DFT results

B2H5Cl (P21/m) / r2SCAN+rVV10 / density 1.12 g/cm³ / decomposition energy ΔEd (compound minus competing phases) 1 meV/atom / cohesive energy Ec 3.43 eV atom⁻¹
NaCrSe2 (R-3m, No. 166) / r²SCAN / density 4.67 g/cm³ / decomposition energy ΔEd (compound minus competing phases) -95 meV/atom / cohesive energy Ec 3.51 eV atom⁻¹
NiWO4 (I4_1/a, No. 88) / r2SCAN+U / density 7.50 g/cm³
LaNiIrAs2 (P4/nmm, No. 129) / r²SCAN / density 9.88 g/cm³ / decomposition energy ΔEd (compound minus competing phases) 8 meV/atom / cohesive energy Ec 5.20 eV atom⁻¹ / DOS at the Fermi level 0.47 per eV per atom
UB2O6 (C2/c) / r2SCAN+rVV10 / density 5.27 g/cm³ / cohesive energy Ec 6.85 eV atom⁻¹ [lab value: density 5.1 g/cm³ (calculated from X-ray cell, X-ray diffraction)]
FeCoB (Fmmm, No. 69) / GGA-PBE / density 7.86 g/cm³ / decomposition energy ΔEd (compound minus competing phases) 13 meV/atom / cohesive energy Ec 5.68 eV atom⁻¹ / DOS at the Fermi level 0.72 per eV per atom
NbSn13 (Amm2, No. 38) / r²SCAN / density 7.10 g/cm³ / decomposition energy ΔEd (compound minus competing phases) 129 meV/atom / cohesive energy Ec 3.38 eV atom⁻¹ / DOS at the Fermi level 0.42 per eV per atom
HoIn3 (Pm-3m, No. 221) / r²SCAN / density 8.76 g/cm³ / decomposition energy ΔEd (compound minus competing phases) -80 meV/atom / DOS at the Fermi level 0.47 per eV per atom
LiThFeH5 (C222_1, No. 20) / r²SCAN / density 6.40 g/cm³ / decomposition energy ΔEd (compound minus competing phases) 53 meV/atom / cohesive energy Ec 3.39 eV atom⁻¹
TlAgCuF5 (C2/c, No. 15) / r²SCAN / density 6.31 g/cm³ / decomposition energy ΔEd (compound minus competing phases) 74 meV/atom / cohesive energy Ec 3.33 eV atom⁻¹
VMnNi2Sb2 (P-4m2, No. 115) / r²SCAN / density 7.62 g/cm³ / decomposition energy ΔEd (compound minus competing phases) -3 meV/atom / cohesive energy Ec 4.04 eV atom⁻¹ / DOS at the Fermi level 0.46 per eV per atom
BaMg5Sb4 (Pmmn, No. 59) / r²SCAN / density 4.10 g/cm³ / decomposition energy ΔEd (compound minus competing phases) 33 meV/atom / cohesive energy Ec 2.79 eV atom⁻¹